Simulation summary

[HSE06 on r²SCAN geometries] amorphous In-Ga-Zn oxide (In:Ga:Zn = 1:3:6), Zn atom (neighbours O at 1.90, 2.17 and 2.17 Å; H at 1.57 Å; nearest metal Zn at 2.82 Å; 1.57 Å from the defect) at interstitial H (charge -1; as H on metal; nearest metals Zn at 1.6 Å, Zn at 1.8 Å, Ga at 2.5 Å, Zn at 3.1 Å and In at 3.2 Å) (remark: such values missed their lab check; a learned potential made the glass; usually not the lowest form at this charge; the sign means little, as η is near 1): C_Q (e²qQ/h) of ⁶⁷Zn = -44.8 MHz, quadrupolar asymmetry parameter ηQ = 0.85